DFT results

Within HSE, pyrope (Al2Mg3O12Si3) is found to have a theoretical lowest direct bandgap of 7.11 eV. When it is measured, the band gap is 8.7 eV (pyrope, 300 K, normal-incidence specular reflectance).